C7F5N in Pc, monoclinic by rSCAN (remark: doubtful: it includes the strain energy of another functional's geometry) => ΔE_f -0.53 eV atom⁻¹
TiNiSi4 in F222 by PBEsol => density of states within about 0.2 eV of the Fermi energy 0.590 states/eV per atom
InAl3As2P2 in P3m1, trigonal, -1.5% uniaxial strain along [11-20], other dimensions held by HSE06 => avg. NN distance r_NN 2.409 Å, min. P–1NN distance 2.360 Å, longest P bond length in the first coordination shell 2.492 Å
RhCo2 in Fd-3m by MACE-MPA-0 (machine-learned potential) => cell volume per atom 12.2 Å³/atom
SrLaF5 in P4/mmm, tetragonal by PBEsol => hole effective mass (harmonic mean over directions) 2.393 mₑ
CoNiP in P4/nmm, tetragonal, -1.5% biaxial strain in the (100) plane by MACE-MPA-0 (machine-learned potential) => energy relative to the unstrained structure 4.439 meV atom⁻¹, half-trace of the in-plane stress tensor (compression negative) -4.523 GPa
beta-AgAlO2, +0.5% biaxial strain in the (001) plane by PBEsol => median optical transition energy E_med 7.200 eV, energy relative to the unstrained structure 0.204 meV atom⁻¹, half-trace of the in-plane stress tensor (compression negative) 0.694 GPa
BaPd2Si2 in P4/nmm, tetragonal by r2SCAN => K_0 44 GPa